r2SCAN+rVV10 predicts that tricarbonyl(cycloheptatriene)molybdenum adsorbed on wurtzite CoO(0001) with 5.7 bridging OH per nm² (a model of native cobalt oxide) (A = 1.40 nm² per cell) (remark: includes a rearrangement of the surface; the adsorbed molecule has a nearly broken bond) has a nearest-neighbour distance from the molecule's Mo to surface O of 2.20 angstrom, a nearest-neighbour distance from the molecule's O to surface Co of 2.07 angstrom, a nearest-neighbour distance from the molecule's C to surface Co of 2.21 angstrom, a maximum Mo-C bond strain in the molecule on adsorption of 88 % and a q_Bader of the adsorbed molecule of -0.04 e.